monoclinic YScN2(0 1 0) slab (space group C2/m, #12), t_film = 5.0 Å by MACE-MPA-0 (machine-learned potential) → surface energy 2.41 J/m2